Calculations on Sn replacing Ga, with added F, close to the interface of the a-SiO2/a-InGaZnO4 heterostructure, model no. 2 (within non-crystalline InGaZnO4, 2.5 Å from interface no. 1) with hybrid DFT (HSE06) (remark: one site in one model; includes a wider rearrangement of the stack; not checked against measurements) yield a binding energy relative to interstitial F 7.0 Å into amorphous InGaZnO4, bound positive, midgap Fermi level of amorphous InGaZnO4 of 0.27 eV and a fluorine binding energy with respect to interstitial F 7.0 Å into amorphous InGaZnO4 (positive = bound), Fermi level at the conduction-band minimum of amorphous InGaZnO4 of 0.27 eV.